With r²SCAN+rVV10 shifted to the HSE06 gap, we obtain for Cs2RbSb2Cl9 (space group No. 164) an E_onset (direct absorption, α = 1/μm) of 3.01 eV, a calculated energy difference ΔE (absorption onset minus band gap) of 0.10 eV, an E_onset (direct absorption, α = 10/μm) of 3.23 eV, a direct optical absorption coefficient α at λ = 589 nm of 0.00 per μm and a limiting efficiency of a 0.5-micrometre-thick solar cell based on the direct absorption spectrum of 4.3 %.

With r²SCAN+rVV10, we obtain for Rb2NaHoCl6 (space group No. 87) a distance between the nearest holmium and chlorine atoms of 2.60 angstrom, a distance between the nearest sodium and chlorine atoms of 2.70 angstrom and a distance between the nearest rubidium and chlorine atoms of 3.34 angstrom.

With r2SCAN, we obtain for Ca2Ni4GaSi3 (space group No. 115) a product of resistivity and electron mean free path along the least favourable axis of 18.3 ×10⁻¹⁶ Ω m².

Calculations on Ra2CaSeO6 (space group No. 225) with r²SCAN+SOC yield a depth of the split-off band below the valence-band maximum of 0.018 eV, a magnitude of the valence-band spin splitting of 0.00 meV, an α (VB spin splitting) of 0.00 eV Å, a conduction-band spin splitting of 0.00 meV and a spin-splitting parameter α of the conduction band of 0.00 eV Å.

Calculations on MgMn3Cl8 (space group No. 166) with r²SCAN+U+rVV10 shifted to the HSE06 gap yield a refractive index n (λ → ∞) of 1.79, an ε_∞ of 3.20, a n(589 nm) of 1.82, a long-wavelength birefringence of 0.041, a refractive-index anisotropy at 589 nm of 0.044 and an Abbe value of 43.

Calculations on V2Co3Ir3 (space group Pmmm) with r2SCAN yield a nearest-neighbour Co–Co distance of 2.58 angstrom, a distance between the nearest vanadium and cobalt atoms of 2.58 angstrom, a distance between the nearest vanadium and iridium atoms of 2.58 angstrom and a distance between the nearest cobalt and iridium atoms of 2.59 angstrom.

With r²SCAN+rVV10 shifted to the HSE06 gap, we obtain for Rb3PrTm2Te6 (space group No. 12) (remark: 4f levels left out) a calculated energy difference ΔE (absorption onset minus band gap) of 0.87 eV, an E_onset (direct absorption, α = 10/μm) of 2.92 eV, a direct optical absorption coefficient α at λ = 589 nm of 0.00 per μm and a limiting efficiency of a 0.5-micrometre-thick solar cell based on the direct absorption spectrum of 4.7 %.

Calculations on Ce2GeAt2 (space group No. 164) with r²SCAN+rVV10 yield an ab-plane effective electron mass of 0.36 m0 and an electron effective mass along c of 1.6 m0.

With r²SCAN+U, we obtain for CuCo2F6 (space group No. 136) (remark: elastically unstable) a theoretical density of 4.76 g/cm3.

Calculations on La2CuHfS5 (space group No. 36) with r2SCAN yield an atomic volume of 21.0 Å³/atom.

Calculations on Ti3Ni2Ga3 (space group No. 189) with r2SCAN yield a DOS(E_F) of 0.64 per eV per atom.

With r²SCAN+U, we obtain for KGeWO5 (space group No. 15) an electron band mass of 1.90 m0.

With r2SCAN, we obtain for Sr2Pd2Si (space group No. 43) an Im ε_inter at ħω = 3 eV of 7.4 and an Im ε_inter at ħω = 5 eV of 5.2.

Calculations on Y2MgRhO6 (space group No. 146) with r2SCAN yield an atomic volume of 11.8 Å³/atom.

Calculations on Ca3Mg4Rh4 (space group No. 71) with r2SCAN yield a wavelength of the dip in R(λ) of 480 nm and a dip reflectivity R_dip of 53 %.

Calculations on Ba3Al2Ge2 (space group C2/m) with r2SCAN yield a CIELAB lightness L* of 70, a CIELAB a* (+ red, − green) of -1, a b* of -3 and a CIELAB chroma of 3.

Calculations on Co3Ir (space group No. 221) with r2SCAN yield an Im ε_inter at ħω = 3 eV of 18 and an Im ε_inter at ħω = 5 eV of 5.6.

Calculations on Na2La(CO3)(PO4) (space group No. 11) with r2SCAN yield an atomic volume of 14.5 Å³/atom.

Calculations on PdPtIn2 (space group No. 123) with r2SCAN yield an atomic volume of 17.6 Å³/atom.

Calculations on BaPtCuAl (space group R3m) with r2SCAN yield a hyperbolic bandwidth of 0.00 eV and an avg. Im ε_inter for λ from 800 to 2500 nm of 20.

With r²SCAN+rVV10, we obtain for C12H16Br2N4NiO4 (space group No. 14) a C 2p orbital occupancy per atom of 2.5, a centre of gravity of the occupied C 2p states with respect to the top of the valence band of -5.56 eV, an O 2p orbital occupancy per atom of 4.8, a centre of gravity of the occupied O 2p states with respect to the top of the valence band of -4.76 eV, a Br 4p orbital occupancy per atom of 5.7 and a centre of gravity of the occupied Br 4p states with respect to the top of the valence band of -1.22 eV.

With r²SCAN+rVV10, we obtain for La3SbP (space group No. 62) a plasma frequency ω_p of 1.54 eV, a root-mean-square Fermi velocity of 2.35 ×10⁵ m/s, a ρ·λ of 52.8 ×10⁻¹⁶ Ω m², a minimum plasma frequency of 1.07 eV, a largest intraband plasma frequency of 1.83 eV and a resistivity scaling figure of merit ρλ for the best axis of 38.6 ×10⁻¹⁶ Ω m².

Calculations on KPdPS4 (space group I4/mcm) with r²SCAN+rVV10 yield a valence-band hole effective mass within the ab plane of 3.3 m0 and an effective hole mass along the crystallographic c axis of 1.2 m0.

With r2SCAN, we obtain for Ba3Cu17AgP6 (space group C2/m) an average QTAIM charge of Ba of 1.36 e, an average QTAIM charge of Cu of 0.10 e, an average QTAIM charge of Ag of -0.16 e and an average QTAIM charge of P of -0.94 e.